First-principles data

1. Hf2Zr3TiN6 (P-62m): SevenNet-l3i5 (machine-learned potential) lowest optical phonon at the zone centre (negative if imaginary) 132.2 cm⁻¹
2. TlSiS3 (P-31m): r2SCAN+D3(BJ) lattice constant a 6.322 Å, lattice constant c 6.548 Å, density 4.816 g/cm³, mean distance to the nearest neighbour 2.253 Å, shortest distance from Si to its first shell of neighbours 2.126 Å, longest distance from Si to its first shell of neighbours 2.297 Å